Calculated properties

At the PET-OMat-S (machine-learned potential) level, the (11-20) face of corundum-type V<sub>2</sub>O<sub>3</sub> (4.8-Å-thick slab) shows a surface energy of 1.38 J m-2. According to MACE-MPA-0 (machine-learned potential), Al substituting for Mn in MnTe2 (space group Cmcm) (1 in 8) (remark: doubtful: it includes the strain energy of another functional's geometry) has a substitution energy E<sub>sub</sub> of 0.00 eV. At the PBEsol+DMFT level, the (11-20) face of AgCu<sub>3</sub>Ni<sub>2</sub>Sn<sub>2</sub> (space group R-3m, No. 166) (6.4-Å-thick slab) shows a calculated band gap E<sub>g</sub> of 0.00 eV. At the hybrid DFT (HSE06) level, the (001) face of SrIrIn<sub>2</sub> (space group Cmcm, No. 63) (16.1-Å-thick slab) shows a calculated band gap E<sub>g</sub> of 0.00 eV. According to hybrid DFT (HSE06), Rh2Pt7 (space group P-31m) has a N(E) within ~0.2 eV of E<sub>F</sub> of 1.439 states/eV per atom. According to HISS, the (100) face of CaSc<sub>2</sub>Pd<sub>2</sub> (space group P4/mbm, No. 127) (3.9-Å-thick slab) has a N(E) within ~0.2 eV of E<sub>F</sub> of 0.605 states/eV per atom. At the DFT (LDA) level, the (110) face of Zr<sub>3</sub>Fe<sub>2</sub>Ir (space group P4/mmm, No. 123) (9.0-Å-thick slab) (remark: doubtful: it includes the strain energy of another functional's geometry) shows a surface energy of 2.39 J m-2. At the DFT (r2SCAN) level, neutral H in an interstitial position in Fr<sub>2</sub>AgSbCl<sub>6</sub> (space group Fm-3m, No. 225) (cell size N<sub>atoms</sub> = 30) (remark: doubtful: two programs disagree under PBEsol) shows a maximum site-projected spin moment of 0.811 μ_B. According to mBEEF, InSbTe<sub>4</sub> (space group C2/m, No. 12) (remark: doubtful: it includes the strain energy of another functional's geometry) has a ΔH<sub>f</sub> of -0.10 eV per atom. According to DFT (LDA), Y<sub>2</sub>NiZn (space group P4/mmm, No. 123) has a calculated band gap E<sub>g</sub> of 0.00 eV. According to hybrid DFT (HSE06), As substituting for S (site 1 of 3) in Ba2HfS4 (space group P21/m) (1 in 16) has a calculated largest eigenvalue gap in the neighborhood of the Fermi level of 1.480 eV, a calculated gap between the highest occupied and lowest unoccupied levels of 1.193 eV, a net magnetic moment of the simulation cell (spin only) of 1 μ_B and a maximum site-projected spin moment of 0.447 μ_B. At the DFT (r2SCAN) level, S substituting for C in Ge<sub>2</sub>SiC (space group R3m, No. 160) (25% S doping) shows a cell parameter a of 3.761 Å, a lattice constant c of 17.50 Å, a ⟨d<sub>NN</sub>⟩ at the dopant site of 2.157 Å and a relative change in mean atomic volume of 8.813 %.